DFT results

Q: What does r²SCAN+rVV10 give for tetragonal SrTiO3(001) (TiO2 termination), clean at the outset, carrying 2.5 adsorbed HCl per nm² (lateral cell area of 1.21 nm²) (remark: from a provisional projection)?
A: The average Ti-O back-bond ICOHP before surface modification (bonds that stay intact, surface Ti that receives 1 added Cl) is -4.84 eV and the mean ICOHP of remaining titanium–oxygen back bonds after the modification at surface Ti attached to 1 added Cl is -4.03 eV.

Q: What does r²SCAN+rVV10 give for initially bare α-quartz SiO2(0001), closed by siloxane bridges, after replacing 7.0 O per nm² by S (lateral cell area of 1.44 nm²) (remark: from a provisional projection)?
A: The average Si-O back-bond ICOHP before surface modification (bonds that stay intact, surface Si that receives 1 added S) is -9.09 eV and the mean ICOHP of remaining silicon–oxygen back bonds after the modification at surface Si attached to 1 added S is -8.82 eV.

Task: estimate the r²SCAN+rVV10 result for initially adsorbate-free hexagonal La2O3(0001) bearing 11.6 adsorbed HBr per nm² (lateral cell area of 1.20 nm²) (remark: a rebuilt layer, which a real surface needn't reach; from a provisional projection).
Answer: avg. ICOHP(La–O) before modification (intact back bonds, lifted surface La bound to 2 added Br) -3.43 eV and average ICOHP(La–O) after modification over the back bonds that remain intact for a lifted surface La bound to 2 added Br -3.19 eV

Q: What does r²SCAN+rVV10 give for α-MoO3(010) (initially bare) at a coverage of 7.0 HF/nm² (lateral cell area of 1.29 nm²) (remark: a rebuilt layer, which a real surface needn't reach; from a provisional projection; the slab may be too thin)?
A: The average Mo-O back-bond ICOHP before surface modification (bonds that stay intact, surface Mo that receives 1 added F) is -5.70 eV and the mean ICOHP of remaining molybdenum–oxygen back bonds after the modification at surface Mo attached to 1 added F is -5.90 eV.